We ran GGA-PBEsol on InGa2AlAs4 (Amm2) (-1% uniaxial strain along [100]) and found that its strain-induced change in total energy is 0.743 meV/atom and its axial stress under uniaxial loading (tensile positive) is -0.996 GPa.

We ran r²SCAN on Ra2ZrSnO6 (Fm-3m) (+1% biaxial strain in the (001) plane) and found that its εs is 23.8.

When Al2InP3 (P6322) is calculated with r²SCAN, the formation energy per atom is -0.22 eV/atom.

We ran DD-r2SCANH on HfZrN2O (I4mm) (+1.5% uniaxial strain along [110], other dimensions held) and found that its theoretical direct gap Eg,dir is 3.583 eV.

We ran r²SCAN on cubic CdSe (F-43m) (+3% uniaxial strain along [110]) and found that its strain-induced change in total energy is 3.379 meV/atom and its axial stress under uniaxial loading (tensile positive) is 1.249 GPa.

We ran r²SCAN on KAg2PSe4 (I-42m) (remark: without LO-TO splitting) and found that its highest Γ-point phonon frequency is 406 cm⁻¹.

We ran OFR2 on Sc2RuIr (P4/mmm) (on the lattice of Sc2RuNi) and found that its average vF is 6.932 10⁵ m/s.

We ran HSE on Cs2TeN2 (R-3m) and found that its formation energy per atom is -0.68 eV/atom.

We ran r²SCAN on ZnTiN2 (I-42d) (+4.5% biaxial strain in the (001) plane) and found that its lattice parameter a is 4.789 Å, its cell parameter along the c axis is 8.589 Å, its D_calc is 4.763 g/cm3, its ⟨dNN⟩ is 1.972 Å, its minimum distance from Ti to its nearest neighbors is 1.936 Å and its longest Ti–X distance (X = first-shell neighbor) is 1.936 Å.

When PdPtSi2 (Pmc21) is calculated with r2SCAN+rVV10, the density of electronic states g(E) within roughly 0.2 eV on either side of the Fermi level is 0.253 states/eV per atom.

We ran r²SCAN on Na3LiBe2S4 (Cm) and found that its theoretical Eg is 4.48 eV.

We ran DFT-LDA on RbMgTlF4 (I4mm) and found that its theoretical Eg is 4.07 eV.